Computed values

## Tl3ClBr2 [P-3m1]
SevenNet-l3i5 (machine-learned potential) results
elastic stiffness constant C44: 9.24 GPa
polycrystalline Poisson's ratio ν (Hill average): 0.366
longitudinal sound velocity vl (polycrystalline): 2.114 km/s
polycrystalline transverse sound velocity: 0.971 km/s
Debye temperature derived from elastic moduli: 97.59 K

## half-Heusler HfPtPb [F-43m]
vdW-DF3-opt2 results
elastic stiffness constant C44: 61.42 GPa
polycrystalline Poisson's ratio ν (Hill average): 0.319
longitudinal sound velocity vl (polycrystalline): 3.786 km/s
polycrystalline transverse sound velocity: 1.951 km/s
Debye temperature derived from elastic moduli: 231.6 K

## In3Ga2P2Sb3 [R3m]
PET-OMat-S (machine-learned potential) results
elastic stiffness constant C44: 21.98 GPa
polycrystalline Poisson's ratio ν (Hill average): 0.281
empirically estimated Vickers hardness: 3.407 GPa
longitudinal sound velocity vl (polycrystalline): 3.828 km/s
polycrystalline transverse sound velocity: 2.114 km/s
Debye temperature derived from elastic moduli: 225.8 K

## Mg2HgZnS4 [I-42m]
PET-OMat-S+D3(BJ) (machine-learned potential) results
elastic stiffness constant C44: 28.19 GPa
polycrystalline Poisson's ratio ν (Hill average): 0.356
longitudinal sound velocity vl (polycrystalline): 4.631 km/s
polycrystalline transverse sound velocity: 2.191 km/s
Debye temperature derived from elastic moduli: 260.6 K

## Cu5SnPb [P4/mmm]
PET-OMat-S (machine-learned potential) results
elastic stiffness constant C44: 22.53 GPa
polycrystalline Poisson's ratio ν (Hill average): 0.404

## Mg7S2Te5 [R3m]
MACE-MPA-0 (machine-learned potential) results
elastic stiffness constant C44: 11.71 GPa
polycrystalline Poisson's ratio ν (Hill average): 0.349
longitudinal sound velocity vl (polycrystalline): 4.338 km/s
polycrystalline transverse sound velocity: 2.088 km/s
Debye temperature derived from elastic moduli: 222.4 K

## Na3Zn [Fm-3m]
r2SCAN meta-GGA results
elastic stiffness constant C44: 9.64 GPa
polycrystalline Poisson's ratio ν (Hill average): 0.360

## ScNbRuIn [P4mm]
PET-MAD-S 1.6 (machine-learned potential) results
elastic stiffness constant C44: 52.93 GPa
polycrystalline Poisson's ratio ν (Hill average): 0.281
longitudinal sound velocity vl (polycrystalline): 4.674 km/s
polycrystalline transverse sound velocity: 2.582 km/s
Debye temperature derived from elastic moduli: 322.6 K

## MnPd5P [P4/mmm]
MACE-MPA-0 (machine-learned potential) results
elastic stiffness constant C44: 51.82 GPa
polycrystalline Poisson's ratio ν (Hill average): 0.330
longitudinal sound velocity vl (polycrystalline): 4.872 km/s
polycrystalline transverse sound velocity: 2.455 km/s
Debye temperature derived from elastic moduli: 330.6 K

## KScS2 [P6_3/mmc]
MACE-MPA-0 (machine-learned potential) results
elastic stiffness constant C44: 25.35 GPa
polycrystalline Poisson's ratio ν (Hill average): 0.250
longitudinal sound velocity vl (polycrystalline): 5.724 km/s
polycrystalline transverse sound velocity: 3.306 km/s
Debye temperature derived from elastic moduli: 382.1 K

## Pt2PdFe9 [P4/mmm]
EAM (force field) results
elastic stiffness constant C44: 85.59 GPa
polycrystalline Poisson's ratio ν (Hill average): 0.398
longitudinal sound velocity vl (polycrystalline): 4.136 km/s
polycrystalline transverse sound velocity: 1.706 km/s
Debye temperature derived from elastic moduli: 249.8 K

## CdZn3SnO6 [R3m]
SevenNet-0 (machine-learned potential) results
elastic stiffness constant C44: 31.17 GPa
polycrystalline Poisson's ratio ν (Hill average): 0.386
longitudinal sound velocity vl (polycrystalline): 5.338 km/s
polycrystalline transverse sound velocity: 2.297 km/s
Debye temperature derived from elastic moduli: 327.2 K

## MnCoTiSi2 [I-4m2]
MACE-MPA-0 (machine-learned potential) results
elastic stiffness constant C44: 92.14 GPa
polycrystalline Poisson's ratio ν (Hill average): 0.290
longitudinal sound velocity vl (polycrystalline): 7.167 km/s
polycrystalline transverse sound velocity: 3.895 km/s
Debye temperature derived from elastic moduli: 544.3 K

## MgCdZn2O4 [I-4m2]
MACE-MPA-0 (machine-learned potential) results
elastic stiffness constant C44: 71.93 GPa
polycrystalline Poisson's ratio ν (Hill average): 0.322
longitudinal sound velocity vl (polycrystalline): 6.051 km/s
polycrystalline transverse sound velocity: 3.104 km/s
Debye temperature derived from elastic moduli: 464.9 K

## Sc4RhCo3 [P4/mmm]
SevenNet-l3i5 (machine-learned potential) results
elastic stiffness constant C44: 19.42 GPa
polycrystalline Poisson's ratio ν (Hill average): 0.407
longitudinal sound velocity vl (polycrystalline): 5.333 km/s
polycrystalline transverse sound velocity: 2.108 km/s
Debye temperature derived from elastic moduli: 283.9 K

## Li2Ta2Se3S [P3m1]
PET-OMat-S (machine-learned potential) results
elastic stiffness constant C44: 40.70 GPa
polycrystalline Poisson's ratio ν (Hill average): 0.240
longitudinal sound velocity vl (polycrystalline): 4.213 km/s
polycrystalline transverse sound velocity: 2.465 km/s
Debye temperature derived from elastic moduli: 312.6 K

## HfZrPtCo [F-43m]
DFT (PBEsol) results
elastic stiffness constant C44: 42.24 GPa
maximum spin magnetic moment on a single atom: 0.139 μ_B
polycrystalline Poisson's ratio ν (Hill average): 0.424
longitudinal sound velocity vl (polycrystalline): 4.002 km/s
polycrystalline transverse sound velocity: 1.456 km/s
Debye temperature derived from elastic moduli: 192.2 K

## Sc4PtNi2Ge [R-3m]
MACE-MPA-0 (machine-learned potential) results
elastic stiffness constant C44: 23.15 GPa
polycrystalline Poisson's ratio ν (Hill average): 0.367
longitudinal sound velocity vl (polycrystalline): 4.542 km/s
polycrystalline transverse sound velocity: 2.079 km/s
Debye temperature derived from elastic moduli: 270.7 K

## Ta3MoC4 [I4/mmm]
PET-OMAD-S (machine-learned potential) results
elastic stiffness constant C44: 107.9 GPa
polycrystalline Poisson's ratio ν (Hill average): 0.289
longitudinal sound velocity vl (polycrystalline): 6.245 km/s
polycrystalline transverse sound velocity: 3.403 km/s
Debye temperature derived from elastic moduli: 511.9 K

## PtPdCd4 [P4/mmm]
PET-OMat-S (machine-learned potential) results
elastic stiffness constant C44: 9.76 GPa
polycrystalline Poisson's ratio ν (Hill average): 0.437
longitudinal sound velocity vl (polycrystalline): 3.026 km/s
polycrystalline transverse sound velocity: 1.012 km/s
Debye temperature derived from elastic moduli: 121.5 K

## Pt5Ni4Au [P4/mmm]
PET-OMat-S (machine-learned potential) results
elastic stiffness constant C44: 71.35 GPa
polycrystalline Poisson's ratio ν (Hill average): 0.356
longitudinal sound velocity vl (polycrystalline): 4.167 km/s
polycrystalline transverse sound velocity: 1.967 km/s
Debye temperature derived from elastic moduli: 273.5 K

## RbTlHg2Sb2 [P-3m1], constrained to the CsTlHg2Sb2 lattice
r2SCAN meta-GGA results
elastic stiffness constant C44: 9.21 GPa
polycrystalline Poisson's ratio ν (Hill average): 0.280
longitudinal sound velocity vl (polycrystalline): 2.305 km/s
polycrystalline transverse sound velocity: 1.275 km/s
Debye temperature derived from elastic moduli: 127.6 K

## LaScGeN2O2 [P3m1]
MACE-MPA-0 (machine-learned potential) results
remark: doubtful: the cell is unstable against strain in DFT
elastic stiffness constant C44: 9.16 GPa
polycrystalline Poisson's ratio ν (Hill average): 0.402

## chalcopyrite magnesium germanium arsenide, 0.5 GPa
vdW-DF2 results
elastic stiffness constant C44: 33.39 GPa
polycrystalline Poisson's ratio ν (Hill average): 0.269
longitudinal sound velocity vl (polycrystalline): 4.529 km/s
polycrystalline transverse sound velocity: 2.546 km/s
Debye temperature derived from elastic moduli: 280.8 K